Crystal, Case, Functional, Remark, H/D KIE for the forward step at 125 °C, H/D KIE for the forward step at 400 °C, Factor by which the reverse reaction is faster with hydrogen than with deuterium at 125 °C, Factor by which the reverse reaction is faster with hydrogen than with deuterium at 400 °C
Ge dangling bond back-bonded to three Ge atoms near the nitrided GeO2/Ge(001) interface, "0.9 Å into the Ge from interface 2, total charge 0, reaction: Ge• + H2 → Ge-H + H", r²SCAN + harmonic transition-state theory, "one path at one site in one model; the released atom ends up bonded, not free; only H's modes are counted; no tunnelling; not checked against measurements", 4.8, 2.8, 3.7, 2.1